{"formula": "ScSbLa2O6", "sg": "R3", "xc": "r²SCAN", "calculated minimum direct band gap [eV]": 2.779}
{"formula": "Tl2SCl4Br2", "sg": "I4/mmm, #139", "xc": "DD-RSH-CAM", "calculated minimum direct band gap [eV]": 3.537}